r²SCAN+rVV10 predicts that C7H6BNO2 (space group P21/c) has a ΔE(VB1–VB2) of 0.00 eV.
r2SCAN predicts that CuRh2Se4 (space group Fd-3m) has a 3d-projected electron count per Cu site in the occupied bands of 9.7, a barycentre of the filled part of the Cu 3d band referenced to the Fermi energy of -2.60 eV, a 4d-projected electron count per Rh site in the occupied bands of 8.0, a barycentre of the filled part of the Rh 4d band referenced to the Fermi energy of -2.70 eV, a 4p-projected electron count per Se site in the occupied bands of 4.4 and a barycentre of the filled part of the Se 4p band referenced to the Fermi energy of -3.71 eV.